## Sc4InN5 (I4/m), -2.4% biaxial strain in the (100) plane
PET-OMat-S+D3(BJ) (machine-learned potential) results
strain energy Es: 18.88 meV/atom
average in-plane stress (tensile positive): -11.42 GPa

## In2Al5As7 (I-4m2), -1.5% biaxial strain in the (110) plane
DFT (PBEsol) results
lattice parameter along the a axis: 4.100 Å
cell length c: 39.91 Å
volumetric mass density: 4.403 g/cm3
mean nearest-neighbour distance: 2.477 Å
shortest As nearest-neighbour distance: 2.452 Å
maximum distance from As to its first-shell neighbors: 2.595 Å